Calculated properties

Calculations on sulfur incorporated on the tellurium sublattice (site 3 of 8) in ordered Mg0.125Cd0.875Te (Cm) (substituted fraction x = 1/24) with GGA-PBEsol yield a calculated max. energy gap near E_F of 0.693 eV and a calculated occupied-unoccupied gap of 0.693 eV.